Simulation summary

Task: estimate the RPBE result for PbSiGe2 in Pmm2 (remark: doubtful).
Answer: electronic DOS in a window of about ±0.2 eV centered on the Fermi energy 0.092 states/eV per atom

Task: estimate the rVV10 result for PdNiSi in P-62m, no. 189.
Answer: electronic DOS in a window of about ±0.2 eV centered on the Fermi energy 0.244 states/eV per atom

Q: What does DFT-PBE give for RuCoCu2 in Fm-3m, no. 225 (on the lattice of RuCoAl2)?
A: The electronic DOS in a window of about ±0.2 eV centered on the Fermi energy is 1.062 states/eV per atom, the Fermi-surface average of v_F is 2.554 10⁵ m/s, the spin polarization near E_F is -46.76 %, the largest local magnetic moment (spin contribution) is 1.789 Bohr magnetons, the free-carrier plasma energy averaged over all directions is 4.337 eV and the ⟨ρλ⟩ (orientational average) is 8.757 10⁻¹⁶ Ω m².

Q: What does DFT-r2SCAN give for MoOSe in P4/nmm, no. 129?
A: The electronic DOS in a window of about ±0.2 eV centered on the Fermi energy is 0.566 states/eV per atom, the C11 is 126.2 GPa, the C12 is 127.2 GPa, the C13 is 11.61 GPa, the C33 is 38.93 GPa and the C44 is 3.94 GPa.

Task: estimate the DFT-PBEsol result for CaMnBi2 in I-4m2, no. 119 (+4.5% uniaxial strain along [100]) (remark: doubtful).
Answer: electronic DOS in a window of about ±0.2 eV centered on the Fermi energy 0.287 states/eV per atom

Q: What does DFT-PBE give for Cu5NiSn2 in Pmm2 (-0.8% uniaxial strain along [010])?
A: The electronic DOS in a window of about ±0.2 eV centered on the Fermi energy is 0.345 states/eV per atom, the strain energy E_s is 0.427 meV atom⁻¹ and the uniaxial stress (tension positive) is -1.216 GPa.

Task: estimate the WC result for TiN.
Answer: electronic DOS in a window of about ±0.2 eV centered on the Fermi energy 0.422 states/eV per atom and Fermi-surface average of v_F 7.072 10⁵ m/s

Q: What does optB88-vdW give for RuMoN2 in R-3m, no. 166?
A: The electronic DOS in a window of about ±0.2 eV centered on the Fermi energy is 0.797 states/eV per atom and the Fermi-surface average of v_F is 4.027 10⁵ m/s.

Task: estimate the LAK result for IrMoO5 in Amm2, no. 38.
Answer: electronic DOS in a window of about ±0.2 eV centered on the Fermi energy 0.245 states/eV per atom

Q: What does DFT (LDA) give for Ag6AlSn in Pmm2, no. 25?
A: The electronic DOS in a window of about ±0.2 eV centered on the Fermi energy is 0.267 states/eV per atom.

Task: estimate the DFT-r2SCAN result for cuprostibite (Cu2Sb).
Answer: electronic DOS in a window of about ±0.2 eV centered on the Fermi energy 0.271 states/eV per atom

Task: estimate the DFT-PBEsol result for GeSb2Se2Te2 in R-3m (+3% biaxial strain in the (0001) plane).
Answer: electronic DOS in a window of about ±0.2 eV centered on the Fermi energy 0.186 states/eV per atom, strain energy E_s 10.65 meV atom⁻¹ and average in-plane stress (σ_xx + σ_yy)/2 (tensile > 0) 2.073 GPa

Task: estimate the DFT-r2SCAN result for WNb3 in P4/mmm, no. 123.
Answer: electronic DOS in a window of about ±0.2 eV centered on the Fermi energy 1.091 states/eV per atom

Q: What does DFT-PBEsol give for VFeO3 in R32, no. 155?
A: The electronic DOS in a window of about ±0.2 eV centered on the Fermi energy is 0.893 states/eV per atom, the spin polarization near E_F is 2.19 % and the largest local magnetic moment (spin contribution) is 3.387 Bohr magnetons.

Task: estimate the DFT-PBEsol result for SrLaFe2O6 in R32.
Answer: electronic DOS in a window of about ±0.2 eV centered on the Fermi energy 0.348 states/eV per atom, spin polarization near E_F -51.50 % and largest local magnetic moment (spin contribution) 2.689 Bohr magnetons

Task: estimate the DFT-PBEsol result for TiTaNbRu3 in Amm2, no. 38 (-3.6% biaxial strain in the (010) plane).
Answer: electronic DOS in a window of about ±0.2 eV centered on the Fermi energy 0.818 states/eV per atom, strain energy E_s 49.42 meV atom⁻¹ and average in-plane stress (σ_xx + σ_yy)/2 (tensile > 0) -14.96 GPa